Computed values

formula & space group & functional & remark & result \\
\hline
LaPdPtGe$_{2}$ & P4/nmm & r2SCAN & metallic, and in good metals electrons carry most of the heat & bulk modulus divided by modulus of rigidity 2.84; longitudinal speed of sound 4.35 km s⁻¹; v$_{t}$ 2.13 km s⁻¹; mean sound speed 2.39 km s⁻¹; Θ$_{D}$ 265 K; minimum lattice thermal conductivity 0.66 W/(m·K) \\
RaFeIO$_{6}$ & P312 & r2SCAN & - & energy above hull (E$_{hull}$) 0.0 meV per atom; cohesive energy 4.16 eV/atom; theoretical density 5.91 g/cm³; formation energy with SOC -1.435 eV/atom \\
Ni$_{12}$SnB$_{5}$ & Immm & r2SCAN & - & Bader partial charge averaged over Ni sites 0.05 e; Bader partial charge averaged over Sn sites 0.36 e; Bader partial charge averaged over B sites -0.19 e \\
SrInGaF$_{6}$ & P312 & HSE06 & - & computed band gap 4.79 eV \\
Na4VS4 & I-42m & r2SCAN+rVV10 shifted to the HSE06 gap & - & computed blueshift of the absorption onset from the bandgap 0.83 eV; direct absorption onset at α = 10 μm⁻¹ 2.95 eV; α at 589 nm (direct transitions only) 0.00 per μm; maximum theoretical PV efficiency for a 0.5-micrometer-thick absorber (direct absorption only) 5.4 % \\
Tl$_{2}$ScPaTe$_{4}$ & P2/m & HSE06 & - & computed E$_{g}$ (one spin channel) 0.99 eV \\
Ca$_{2}$BN$_{2}$Cl & Pnma & r2SCAN & - & Bader partial charge averaged over Ca sites 1.56 e; Bader partial charge averaged over B sites 2.13 e; Bader partial charge averaged over N sites -2.20 e; Bader partial charge averaged over Cl sites -0.84 e \\
KTmMgBr$_{6}$ & P$\bar{3}$1c & r2SCAN+rVV10 & - & splitting of the top two valence bands 0.00 eV \\
MgAg$_{2}$Au$_{2}$ & C2/m & r2SCAN & - & incompressibility 110 GPa \\
Ag$_{2}$FeSiS$_{4}$ & Pc & r2SCAN & - & elastic tensor component C$_{44}$ 16.1 GPa; elastic tensor component C$_{55}$ 18.0 GPa; elastic tensor component C$_{66}$ 14.9 GPa; elastic tensor component C$_{15}$ 1.7 GPa; elastic tensor component C$_{25}$ 0.1 GPa; elastic tensor component C$_{35}$ 1.6 GPa \\
NiSbSe & Pmn2$_{1}$ & r2SCAN & - & incompressibility 92 GPa \\
orthorhombic KSCN & - & r2SCAN+SOC & - & r2SCAN+SOC band gap 4.51 eV \\
Ca$_{2}$TiVO$_{6}$ & P2$_{1}$/m & r2SCAN+U & - & theoretical density 4.16 g/cm³ \\
K$_{2}$ThGe$_{2}$O$_{6}$ & C2/m & HSE06 & - & computed smallest direct gap 5.53 eV; computed energy gap including spin-orbit interaction 5.27 eV; computed spin-orbit-corrected direct band-gap energy 5.49 eV \\
NdUH$_{2}$Br$_{4}$ & P$\bar{6}$m2 & r2SCAN+rVV10 & - & electron effective mass in the ab plane 8.3 m₀ \\
La$_{3}$Ag$_{4}$Zn$_{2}$ & C2/m & r2SCAN & - & reflectance at 450 nm 53 %; reflectance at 550 nm 64 %; reflectance at 633 nm 73 %; reflectance at 650 nm 73 % \\
Tl2VI4Br2 & C2/m & r2SCAN+U+rVV10 & - & Br NQCC (absolute value) 123 MHz; max. NQR freq. (Br) 61.7 MHz \\
RaLaCoIrO6 & P1 & r2SCAN+U & - & electron effective mass m$_{n}$* (density of states) 4.1 m₀; effective density of states at the conduction band edge at 300 K 2.1e+20 cm⁻³; energy distance to the next-lowest conduction band with the same spin orientation 0.05 eV; hole mass 6.3 m₀; m*$_{DOS}$,h 6.0 m₀; 300 K effective density of valence-band states N$_{V}$ 3.7e+20 cm⁻³ \\
NiPt$_{3}$ & P4/mmm & r2SCAN & - & J$_{s}$ 0.41 T; spin polarization of the density of states at the Fermi level -36 % \\
Ti$_{2}$I$_{3}$Br$_{3}$ & Pm & r2SCAN+U+rVV10 & - & formation energy per atom -1.16 eV/atom \\
Mn(SO$_{4}$)F & P$\bar{1}$ & r2SCAN+U & - & site-projected magnetic moment of F 0.05 μ_B \\
Sr$_{2}$PtIn$_{2}$ & C2/m & r2SCAN & - & ω$_{p}$ 3.40 eV; v$_{F}$,rms 4.87 ×10⁵ m/s; interconnect figure of merit ρλ 22.5 ×10⁻¹⁶ Ω m²; min. plasma freq. 1.95 eV; max. plasma freq. 4.67 eV; ρ$_{0λ}$ along the best axis 12.6 ×10⁻¹⁶ Ω m² \\
La$_{2}$CuZn$_{3}$Al$_{4}$ & P$\bar{4}$m2 & r2SCAN & - & number of 3d electrons per zinc atom in filled states 9.9; mean energy of the filled zinc 3d states measured from the Fermi level -7.52 eV; number of 3p electrons per aluminum atom in filled states 2.7; mean energy of the filled aluminum 3p states measured from the Fermi level -2.64 eV \\
BaPdZn2 & Cmcm & r2SCAN & - & incompressibility 48 GPa \\